1. Ge4PdPt3Zr4 [No. 6]: MACE-MPA-0 (machine-learned potential) formation energy from the elements -1.0 eV/atom
2. hafnium digermanide [No. 63], neutral antisite Ge on the Hf sublattice, 30-atom cell: rev-vdW-DF2 N(E) within ~0.4 eV of EF 0.273 states/eV per atom